First-principles data

HSE06@PBE predicts that a two-dimensional crystal of GaS (gallium monosulfide) has a theoretical direct band gap of 3.417 eV.
LDA gives a two-dimensional crystal of AgCrP2Se6 (uniaxial strain of +3.6% in the sheet plane, transverse to the shortest primitive vector) a magnetization M of 0.30 μ_B/atom.